Computed values

Compound; Symmetry; Method; Result
hexagonal ScCu3Ga2; No. 194; r²SCAN; "3d orbital population per Sc atom (occupied states) 2.0; EF-referenced center of mass of the occupied Sc 3d partial DOS -2.11 eV; 3d orbital population per Cu atom (occupied states) 9.7; EF-referenced center of mass of the occupied Cu 3d partial DOS -3.60 eV; 4s orbital population per Ga atom (occupied states) 1.3; EF-referenced center of mass of the occupied Ga 4s partial DOS -6.82 eV"
C8H9I3O2Te; P-1; r²SCAN+rVV10; "2p orbital population per C atom (occupied states) 2.8; centre of gravity of the occupied C 2p states with respect to the top of the valence band -5.15 eV; 1s orbital population per H atom (occupied states) 0.7; centre of gravity of the occupied H 1s states with respect to the top of the valence band -5.42 eV; 2p orbital population per O atom (occupied states) 4.1; centre of gravity of the occupied O 2p states with respect to the top of the valence band -4.79 eV"
trigonal Ba3MgTe2O9; No. 164; r²SCAN; "5p orbital population per Ba atom (occupied states) 5.9; EF-referenced center of mass of the occupied Ba 5p partial DOS -13.10 eV; 5s orbital population per Te atom (occupied states) 1.1; EF-referenced center of mass of the occupied Te 5s partial DOS -10.01 eV; 5p orbital population per Te atom (occupied states) 1.5; EF-referenced center of mass of the occupied Te 5p partial DOS -7.30 eV"
FeIrAs6; C2/m; r²SCAN; "4p orbital population per As atom (occupied states) 3.4; EF-referenced center of mass of the occupied As 4p partial DOS -3.62 eV"
6H-Ba3YRu2O9; -; r²SCAN; "5p orbital population per Ba atom (occupied states) 5.9; centre of gravity of the occupied Ba 5p states with respect to the top of the valence band -12.12 eV; 4d orbital population per Y atom (occupied states) 1.3; centre of gravity of the occupied Y 4d states with respect to the top of the valence band -3.80 eV; 4d orbital population per Ru atom (occupied states) 5.7; centre of gravity of the occupied Ru 4d states with respect to the top of the valence band -4.38 eV"
monoclinic Y2PtAg; No. 11; r²SCAN; "4d orbital population per Y atom (occupied states) 2.0; EF-referenced center of mass of the occupied Y 4d partial DOS -2.27 eV; 5d orbital population per Pt atom (occupied states) 9.0; EF-referenced center of mass of the occupied Pt 5d partial DOS -3.43 eV; 4d orbital population per Ag atom (occupied states) 9.7; EF-referenced center of mass of the occupied Ag 4d partial DOS -5.61 eV"
triclinic C12H12ClCuN5O6; No. 2; r²SCAN+rVV10; "2p orbital population per N atom (occupied states) 3.5; centre of gravity of the occupied N 2p states with respect to the top of the valence band -4.77 eV; 1s orbital population per H atom (occupied states) 0.6; centre of gravity of the occupied H 1s states with respect to the top of the valence band -6.26 eV; 3p orbital population per Cl atom (occupied states) 1.4; centre of gravity of the occupied Cl 3p states with respect to the top of the valence band -8.24 eV"
triclinic C13H15NO5S; No. 2; r²SCAN+rVV10; "2p orbital population per N atom (occupied states) 3.4; centre of gravity of the occupied N 2p states with respect to the top of the valence band -4.58 eV; 3p orbital population per S atom (occupied states) 1.5; centre of gravity of the occupied S 3p states with respect to the top of the valence band -7.39 eV"
hexagonal FeGaCm3S7; No. 173; r²SCAN; "3d orbital population per Fe atom (occupied states) 6.4; centre of gravity of the occupied Fe 3d states with respect to the top of the valence band -3.24 eV; 4s orbital population per Ga atom (occupied states) 0.9; centre of gravity of the occupied Ga 4s states with respect to the top of the valence band -8.56 eV; 4p orbital population per Ga atom (occupied states) 1.7; number of electrons in occupied 6d states per curium atom 1.9"
orthorhombic Ca3Ag2Zn; No. 65; r²SCAN; "4d orbital population per Ag atom (occupied states) 9.9; EF-referenced center of mass of the occupied Ag 4d partial DOS -4.97 eV; 3d orbital population per Zn atom (occupied states) 10; EF-referenced center of mass of the occupied Zn 3d partial DOS -7.22 eV"
orthorhombic LaRhCu; No. 74; r²SCAN; "5d orbital population per La atom (occupied states) 2.3; EF-referenced center of mass of the occupied La 5d partial DOS -2.76 eV; 4f orbital population per La atom (occupied states) 0.2; EF-referenced center of mass of the occupied La 4f partial DOS -2.15 eV; 4d orbital population per Rh atom (occupied states) 8.4; EF-referenced center of mass of the occupied Rh 4d partial DOS -2.44 eV"
hexagonal DyAgGe; No. 189; r²SCAN; "4p orbital population per Ge atom (occupied states) 3.3; EF-referenced center of mass of the occupied Ge 4p partial DOS -2.61 eV"
Cu6AlO8Cl; R-3m; r²SCAN; "3d orbital population per Cu atom (occupied states) 9.2; EF-referenced center of mass of the occupied Cu 3d partial DOS -3.28 eV; 3p orbital population per Al atom (occupied states) 0.6; EF-referenced center of mass of the occupied Al 3p partial DOS -5.19 eV; 3p orbital population per Cl atom (occupied states) 5.7; EF-referenced center of mass of the occupied Cl 3p partial DOS -2.82 eV"
tetragonal Ti2FeNiIr2Al2; No. 115; r²SCAN; "3d orbital population per Ti atom (occupied states) 2.9; EF-referenced center of mass of the occupied Ti 3d partial DOS -2.87 eV; 3d orbital population per Fe atom (occupied states) 7.0; EF-referenced center of mass of the occupied Fe 3d partial DOS -1.77 eV; 3d orbital population per Ni atom (occupied states) 8.9; EF-referenced center of mass of the occupied Ni 3d partial DOS -2.25 eV"
monoclinic Mg2AuGa2; No. 12; r²SCAN; "5d orbital population per Au atom (occupied states) 9.7; EF-referenced center of mass of the occupied Au 5d partial DOS -5.46 eV; 4s orbital population per Ga atom (occupied states) 1.3; EF-referenced center of mass of the occupied Ga 4s partial DOS -6.61 eV; 4p orbital population per Ga atom (occupied states) 2.8; EF-referenced center of mass of the occupied Ga 4p partial DOS -3.37 eV"
monoclinic Ni2RhPt6; No. 12; r²SCAN; "3d orbital population per Ni atom (occupied states) 8.6; EF-referenced center of mass of the occupied Ni 3d partial DOS -2.63 eV; 4d orbital population per Rh atom (occupied states) 8.3; EF-referenced center of mass of the occupied Rh 4d partial DOS -2.61 eV; 5d orbital population per Pt atom (occupied states) 8.9; EF-referenced center of mass of the occupied Pt 5d partial DOS -3.60 eV"
cubic TiNiZnAl; No. 216; r²SCAN; "3d orbital population per Ti atom (occupied states) 3.2; EF-referenced center of mass of the occupied Ti 3d partial DOS -2.42 eV; 3d orbital population per Ni atom (occupied states) 8.9; EF-referenced center of mass of the occupied Ni 3d partial DOS -2.53 eV; 3d orbital population per Zn atom (occupied states) 9.9; EF-referenced center of mass of the occupied Zn 3d partial DOS -8.30 eV"
LaNi2Cu9; I41/amd; r²SCAN; "5d orbital population per La atom (occupied states) 2.4; EF-referenced center of mass of the occupied La 5d partial DOS -2.96 eV; 4f orbital population per La atom (occupied states) 0.2; EF-referenced center of mass of the occupied La 4f partial DOS -2.43 eV; 3d orbital population per Ni atom (occupied states) 9.0; EF-referenced center of mass of the occupied Ni 3d partial DOS -1.53 eV"
tetragonal La5Rh15B4; No. 123; r²SCAN; "5d orbital population per La atom (occupied states) 2.1; EF-referenced center of mass of the occupied La 5d partial DOS -2.68 eV; 4f orbital population per La atom (occupied states) 0.3; EF-referenced center of mass of the occupied La 4f partial DOS -1.90 eV; 4d orbital population per Rh atom (occupied states) 8.2; EF-referenced center of mass of the occupied Rh 4d partial DOS -2.31 eV"
tetragonal FeRuRh2Ir4; No. 123; r²SCAN; "5d orbital population per Ir atom (occupied states) 7.9; EF-referenced center of mass of the occupied Ir 5d partial DOS -3.63 eV"
orthorhombic Ca6Ga2Bi; No. 71; r²SCAN; "4s orbital population per Ga atom (occupied states) 1.6; EF-referenced center of mass of the occupied Ga 4s partial DOS -5.82 eV; 4p orbital population per Ga atom (occupied states) 3.4; EF-referenced center of mass of the occupied Ga 4p partial DOS -1.30 eV; 6s orbital population per Bi atom (occupied states) 1.9; EF-referenced center of mass of the occupied Bi 6s partial DOS -11.05 eV"
monoclinic Sc6SnSb5; No. 12; r²SCAN+rVV10; "3d orbital population per Sc atom (occupied states) 1.8; EF-referenced center of mass of the occupied Sc 3d partial DOS -1.74 eV; 5s orbital population per Sn atom (occupied states) 1.5; EF-referenced center of mass of the occupied Sn 5s partial DOS -6.96 eV; 5p orbital population per Sn atom (occupied states) 3.3; EF-referenced center of mass of the occupied Sn 5p partial DOS -1.34 eV"
orthorhombic LaCo2BC; No. 63; r²SCAN; "2p orbital population per B atom (occupied states) 2.5; EF-referenced center of mass of the occupied B 2p partial DOS -2.82 eV; 2p orbital population per C atom (occupied states) 3.1; EF-referenced center of mass of the occupied C 2p partial DOS -3.74 eV"
CaLaIr2Zn; Imm2; r²SCAN; "3d orbital population per Zn atom (occupied states) 10; EF-referenced center of mass of the occupied Zn 3d partial DOS -7.16 eV"